Calculated properties

* CdZnO2 (#156): r²SCAN energy relative to the Cm phase (form 1) 18.03 meV per atom